DFT results

Task: estimate the HSE06 result for the point defect Hf_Ge in alpha-quartz germanium dioxide (space group P3₁21, trigonal) (charge +1, spin 1/2, about C1 symmetry, nucleus: Ge with 4 O at 1.72 to 1.74 Å, 4.33 Å from the atom with the most spin) (remark: the sign means little, as η is near 1).
Answer: quadrupole coupling eQVzz/h of ⁷³Ge -10.9 MHz and field-gradient asymmetry η 0.92